Formula; Space group; System; Method; Remark; Surface energy σ [J m⁻²]; experimental value
sudburyite (PdSb); -; (11-20) surface plane, 12.3 Å film; DFT (PBEsol); -; 0.91; -
Cu; -; (001) surface plane, 19.6 Å film; r²SCAN+rVV10; -; 2.06; Cu (Fm-3m): mean surface energy 1.72 J/m² (at melting point)
TiSiO4; Pmn21; (100) surface, 4.2 Å film; DFT (PBE); doubtful: it includes the strain energy of another functional's geometry; 1.77; -
MnP-type NiSi; Pnma; (100) surface plane, 7.7 Å film; WC; doubtful: it includes the strain energy of another functional's geometry; 2.40; -
InSe; Pnnm; (010) surface plane, 16.7 Å film; DFT (PBE); -; 0.58; -
GeSi3C3Sn; P3m1; (11-20) surface, 3.4 Å film; PET-OMAD-S (machine-learned potential); -; 0.87; -
cubic InN; -; (110) surface plane, 8.8 Å film; DFT (PBE); doubtful: it includes the strain energy of another functional's geometry; 1.32; -
Mg2ZnS3; P-3m1; (11-20) surface plane, 7.3 Å film; PET-MAD-S 1.6 (machine-learned potential); -; 0.79; -